DFT results

When a surface Zn atom (bonded to 3 O, and to O of the adsorbate; level with the adsorbate-free surface's top heavy atom) beside the adsorbed product of the step MeOH → OMe* + H* (MeOH dissociates at a bond to H) on adsorbate-free wurtzite-type ZnO(10-10) (0.75 nm⁻² coverage) is calculated with r2SCAN ΔSCF on r2SCAN+rVV10 geometries (remark: the product may have lower forms), the core-level Zn 2p3/2 binding-energy shift (relative to the substrate's own line) is 0.60 eV, the initial-state part of the Zn 2p3/2 shift (relative to the substrate's own line) is 0.41 eV and the final-state (screening) part of the Zn 2p3/2 shift (relative to the substrate's own line) is 0.19 eV.